Crystal  Space group  Functional  Remark  ΔHf [eV/atom]
monoclinic TlKRb2I4  P2/m  GGA-PBEsol  -  -1.41
monoclinic GePb4C  Cm  GGA-PBEsol  -  0.61
HgScOSe  C2/m  MACE-MPA-0 (machine-learned potential)  doubtful: it relaxed to a cell whose proportions differ from the given one's by over 8%  -1.84
Hf2TiSe4S2  C2/m  r²SCAN  doubtful: it includes the strain energy of another functional's geometry  -1.54
orthorhombic AlPtY2  Amm2  PET-MAD-S 1.6 (machine-learned potential)  -  -0.90
tetragonal ordered TaW0.5Mo0.5  P4/mmm  rMS-RPBEl  -  -0.14
Ba4Tl3InSb4  Cm  GGA-PBEsol  -  -0.68
tetragonal Al2NbW5  P-4m2  GGA-PBEsol  -  -0.12
orthorhombic OsOBr2  Immm  SevenNet-0 (machine-learned potential)  doubtful: it includes the strain energy of another functional's geometry  -0.67
orthorhombic CoLi3O4  Cmmm  HSE  not the ground state  -1.44
trigonal ordered Ba0.5Sr0.5SeO4  P-3m1  r²SCAN  -  -1.80
tetragonal Pd2NbHf3  P4mm  GGA-PBEsol  -  -0.39
tetragonal AlLu2CaO  P4/mmm  GGA-PBEsol  -  -1.32
BaLaTeS  C2/m  r2SCAN+SOC  -  -2.13
tetragonal PbHgLi2Te4  I-42m  GGA-PBEsol  -  -0.37
rhombohedral ordered Hg0.5Cd0.5Se  R3m  rev-vdW-DF2  -  -0.35
orthorhombic ordered YSc0.5In0.5N2  Pmmm  r2SCAN+SOC  -  -1.45
Ag2Sb  Fm-3m  MACE-MPA-0 (machine-learned potential)  -  0.09
orthorhombic ordered In1.5Al0.5PN  Cmm2  LDA  -  -0.27
cubic Pd2ScY  Fm-3m  HSE  -  -1.01
antiperovskite CuCo3N  -  GGA-PBEsol  -  -0.02
BaAu2In2  I4/mmm  HSE  -  -0.58
orthorhombic RhCoCs2S4  Imm2  r²SCAN  -  -0.84
MgZnSnO4  Imma  GGA-PBEsol  -  -1.97